Calculated properties

[HSE06 on r²SCAN geometries] amorphous InGaZnO4 (cooled at 3 K/ps), Zn atom (bonded to 5 O at 1.96 to 2.23 Å), defect-free, quenched sample 6 (remark: such values missed their lab check; a learned potential made the glass): quadrupole coupling C_Q of ⁶⁷Zn = -15.0 MHz
[DD-r²SCAN] polar orthorhombic HfO2 [Pca21, No. 29], N_{O}–Sr_{Hf} center, in its lowest form at each charge (remark: not checked against measurements): transition level above valence band (0/-1) = 2.63 eV, pressure coefficient of the transition level's height above the valence band (0/-1) = -14 meV/GPa, pressure coefficient of the transition level's depth below the conduction band (0/-1) = 26 meV/GPa
[DD-PBE0 on HSE06 geometries] GaAs, Ga_{As}–Si_{As} center, charge +1, spin 1, about Cs symmetry, nucleus: As with 4 Ga at 2.42 to 2.47 Å, 4.03 Å from the atom with the most spin, mean of 2 alike (remark: the ground state is unsure; the sign means little, as η is near 1): quadrupole coupling eQVzz/h of ⁷⁵As = -26.2 MHz
[LAK with a full core hole on r²SCAN geometries] indium zinc oxide (amorphous, 1 In per 3 Zn), O atom (neighbours Zn at 1.94 Å (which has 4 O), Zn at 1.99 Å (4 O), Zn at 2.06 Å (4 O), Zn at 2.07 Å (4 O); 3.94 Å from the defect) at an O vacancy (charge 0; the missing O was bonded to 4 Zn; nearest metals Zn at 1.2 Å, Zn at 1.5 Å, Zn at 2.6 Å, Zn at 3.0 Å and Zn at 3.0 Å), 1 eV broadening, energy scale calibrated to ZnO's measured peak (remark: not checked against measurements; a learned potential made the glass; it may ionize in a larger cell; includes a lasting rearrangement of the glass): peak cross-section of the O K-edge absorption (1st of 3 peaks) = 0.93 Mb, peak cross-section of the O K-edge absorption (2nd of 3 peaks) = 0.56 Mb, peak cross-section of the O K-edge absorption (3rd of 3 peaks) = 0.40 Mb
[r²SCAN ΔSCF on r²SCAN+rVV10 geometries] adsorbate-free Mo (110) facet, C atom (bonded to 2 H, C and Si) of intact adsorbed Si(nPr)(OMe)3, coverage 0.65 per nm² (remark: not checked against measurements; at best metastable, as a reacted form is lower; the hole is probably overscreened in this small cell; a charge-transfer final state, so the main line may lie higher): core-level C 1s binding-energy shift (relative to C bonded to 2 H, C and Si in gaseous Si(nPr)(OMe)3, after adding the adsorbate-free surface's work function) = 0.83 eV, final-state (screening) part of the C 1s shift (relative to C bonded to 2 H, C and Si in gaseous Si(nPr)(OMe)3, after adding the adsorbate-free surface's work function) = -1.49 eV
[r²SCAN on r²SCAN+rVV10 geometries] bare Si(100), with buckled dimers (p(2×2)), I atom (bonded to Ti, and to Si of the surface; one of 3 alike) of intact adsorbed TiI4, coverage 0.85 per nm² (remark: at best metastable, as a reacted form is lower; less sure, as electrons probably drifted into a level that the hole pulls down): Bader charge of I (with the core hole, counting its charge) = 0.05 e, adsorbate's gain of Bader electrons with the core hole (which overstates the charge transfer) = 0.32
[ωB97X-D3(BJ)] gas-phase protolysis MoCp2Cl2 + N2H4 → Mo(NH2NH)Cp2Cl + HCl: Mo-Cl distance (reacting bond in the first reactant) = 2.44 Å, Mo-Cl Mayer bond order (reacting bond in the first reactant) = 0.91, Hirshfeld charge on the Mo in the first reactant = 0.50 e, H-N distance (reacting bond in the second reactant) = 1.02 Å, H-N Mayer bond order (reacting bond in the second reactant) = 0.99
[G0W0@ωB97X-D3(BJ)//ωB97X-D3(BJ)] gaseous TaPhF4, name: tetrafluoro(phenyl)tantalum (remark: not checked against measurements): binding energy of occupied level 19 (counted from the highest, with levels of like energy grouped) = 17.4 eV, binding energy of occupied level 20 (counted from the highest, with levels of like energy grouped) = 17.7 eV, binding energy of occupied level 21 (counted from the highest, with levels of like energy grouped) = 20.0 eV, binding energy of occupied level 22 (counted from the highest, with levels of like energy grouped) = 24.0 eV, binding energy of occupied level 23 (counted from the highest, with levels of like energy grouped) = 26.8 eV, binding energy of occupied level 24 (counted from the highest, with levels of like energy grouped) = 35.9 eV
[DFT-HSE06] A-type La2O3, point defect Co_{La}, charge +3, spin 5/2, about Cs symmetry, nucleus: La with 7 O at 2.32 to 2.75 Å, 3.4 Å from the atom with the most spin, mean of 2 alike (remark: a lower, rearranged state exists): net spin on the atom (in its Voronoi cell) = -0.001 electrons, net s spin on the atom (in its PAW sphere) = 0.001 electrons, net p spin on the atom (in its PAW sphere) = 0.003 electrons, net d spin on the atom (in its PAW sphere) = -0.003 electrons
[BEEF-vdW on rev-vdW-DF2 geometries] bare NiAl(110), ordered monolayer of the carboxylic acid C7H5F9O2 (R-COOH → RCOO* + ½ H2, R = 1H,1H,2H,2H-perfluorohexyl) (remark: not checked against measurements; a small difference, which magnifies errors): reaction energy per added molecule (on going from 2.47 to 2.89 per nm², negative if favourable) = -2.3 eV, reaction energy per added molecule (on going from 2.89 to 3.46 per nm², negative if favourable) = -1.0 eV
[harmonic transition-state theory on RPBE//rev-vdW-DF2] reaction NiCp(NO)* + H* → Ni(NO)* + CpH* on Ni/Si-terminated NiSi(111) precovered with 2.6 H per nm², 1.16 nm² cell (remark: the layer rearranges into a higher form than its reference, and a lower one may exist; a lower path, on which other bonds change too, may exist; only an estimate, as no saddle converged; may be too fast, as any rise to the separated fragments isn't counted; further bonds break past the saddle): log10 of the forward rate constant in s⁻¹ (200 °C, per site at unit coverages) = -9.4, log10 of the forward rate constant in s⁻¹ (300 °C, per site at unit coverages) = -5.3, log10 of the forward rate constant in s⁻¹ (400 °C, per site at unit coverages) = -2.5
[DFT-HSE06] an Al vacancy near the interface of pseudomorphic Al0.25Ga0.75N on GaN(0001), 6.1 Å into the Al0.25Ga0.75N from interface 2, the N face, (000-1), of GaN against Al0.25Ga0.75N, at a site bonded to 4 N, Fermi level at the VBM of GaN, against fcc Al (remark: one site in one model; the defect moves or rebonds away from this site; a hybrid's energy for a metal is a doubtful reference; not checked against measurements): formation energy (charge +4) = 7.26 eV, formation energy (charge +3) = 7.22 eV, formation energy (charge +2) = 8.14 eV
[DFT-HSE06] monoclinic (P21/c) Hf0.5Zr0.5O2 with Y on 3.12% of the cation sites and F on 1.56% of the anion sites, stress-free, one quasi-random Zr16Hf15YO63F cell: mean static permittivity (at fixed strain) = 18.0, lowest principal static permittivity (at fixed strain) = 15.2, middle principal static permittivity (at fixed strain) = 18.6, highest principal static permittivity (at fixed strain) = 20.1
[TASK on r²SCAN+rVV10 geometries] shorted FeCAP made of (001)-oriented Pca21 HfO2 and (111)-oriented, titanium-terminated TiN electrodes, 8 cation planes thick, rock-salt TiN strained to fit the film, abrupt single-domain model, polarization counted from cubic fluorite, with 1/2 O removed and 1/2 F added for each outermost cation at its top interface (remark: not checked against measurements): difference between the polarities in the two interfaces' mean electron barrier (polarized up minus down) = -0.32 eV
[r²SCAN on HSE06 geometries] monoclinic Ga2O3, Ge_{Ga}–O_{i} center, charge 0, spin 1/2, on the Ga site with 4 O at a mean 1.84 Å, about C1 symmetry, nucleus: Ge with 5 O at 1.79 to 1.88 Å, part of the defect, 1.88 Å from the atom with the most spin (remark: this charge is never the stable one): quadrupole coupling eQVzz/h of ⁷³Ge = -22.2 MHz, net spin on the atom (in its Voronoi cell) = -0.002 electrons
[HSE06+D3(BJ)//r²SCAN+rVV10] Ta_6 adsorbed on pristine rutile TiO2(110), unreacted with the surface (remark: the same calculation in r2SCAN+rVV10 missed its lab check; rests on an intact structure that is metastable against reacting with the surface; the program warned about an electronic state; depends on the slab's thickness): energy of the heaped or upright form less the flat-lying form = -2.22 eV
[DFT-PBEsol] Cu [Fm-3m, No. 225], atomic iodine adsorbed on the (111) surface, unreconstructed, with the A step (close-packed, with a square microfacet), on the vicinal (557) surface with terraces 12.4 Å wide, one I per 7.6 Å of step, with I at the step, in an hcp hollow, bonded to 2 Cu of the step's edge and 1 Cu of the terrace (remark: not checked against measurements): energy relative to its best terrace site = -0.23 eV
[r²SCAN+rVV10 on rescaled r²SCAN geometries] Ti [P63/mmc, No. 194], bound vacancy–argon pair (remark: not checked against measurements): log10 of the vacancies per host atom needed to trap half of the Ar (100 °C) = -36.9, log10 of the vacancies per host atom needed to trap half of the Ar (400 °C) = -21.3, log10 of the vacancies per host atom needed to trap half of the Ar (800 °C) = -14.0
[ωB97X-D3(BJ)] gas-phase reaction Hf(MeCp)2(CH3)2 + cyclo[NHSiH2NHSiH2] → Hf(NHSiH2NHSiH2CH3)(MeCp)2(CH3), second reactant: a molecular model of a silazane ring of two Si; surface modeled: silicon nitride: Hf-C distance (broken bond, in the product) = 4.98 Å, Hf-C Mayer bond order (broken bond, in the product) = 0.00, Hf-N distance (new bond in the product) = 2.09 Å, Hf-N Mayer bond order (new bond in the product) = 0.98, Si-C distance (new bond in the product) = 1.87 Å, Si-C Mayer bond order (new bond in the product) = 1.11
[RPBE//rev-vdW-DF2] reaction Al(CH3)2Cl* → Al(CH3)2* + Cl* on Al-terminated γ-TiAl(110) precovered with 7.3 Br per nm², 1.37 nm² cell (remark: the layer has a lower arrangement that the search missed; the surface itself rearranges; may include a further rebuilding of the surface; any barrier to entering the layer is left out): energy of the transition state relative to the gas-phase reactant = 0.35 eV
[DFT-r2SCAN] C substituting for O, with H added, near the a-SiO2/a-InGaZnO4 interface, 6.4 Å into the amorphous InGaZnO4 from interface 2 (remark: one site in one model; shallow levels aren't counted; includes a wider rearrangement of the stack; its depth differs with its charge): stable charge with the Fermi level at the VBM of amorphous InGaZnO4 = 7 e, stable charge with the Fermi level at the CBM of amorphous InGaZnO4 = 5 e
[RPBE//rev-vdW-DF2] reaction Ru(C2H5)Cp(CO)2* → Ru(C2H5)Cp(CO)* + CO* on Ru(10-15) precovered with 8.9 NH per nm², 1.69 nm² cell (remark: the reactant is unbound in this method, so this means little): activation barrier from the adsorbed reactant = 0.27 eV
[DFT-r2SCAN] indium zinc oxide (amorphous, 5 In per 1 Zn), O atom (bonded to 2 In and 1 Zn; 3.18 Å from the defect) at an O vacancy (charge +2; the missing O was bonded to 3 In; nearest metals In at 2.3 Å, In at 2.5 Å, In at 3.2 Å, In at 3.6 Å and In at 3.7 Å) (remark: not checked against measurements; a learned potential made the glass; includes a lasting rearrangement of the glass; without the cell's charged background, about 0.2 eV higher per unit of positive charge; with the core hole its sign may differ): initial-state O 1s binding-energy shift (relative to its element's mean in the defect-free film) = -0.52 eV, initial-state O 1s binding-energy shift (relative to the same atom without the defect) = -0.06 eV
[HSE06 on r²SCAN geometries] amorphous Ga-Zn oxide (Ga:Zn = 1:5), Zn atom (bonded to 4 O; 3.45 Å from the defect) at an O vacancy holding one H (charge +1; as H on metal; the missing O was bonded to 4 Zn; nearest metals Zn at 1.6 Å, Zn at 2.0 Å, Zn at 2.1 Å, Zn at 2.9 Å and Zn at 3.5 Å) (remark: such values missed their lab check; a learned potential made the glass): quadrupole coupling C_Q of ⁶⁷Zn = 13.4 MHz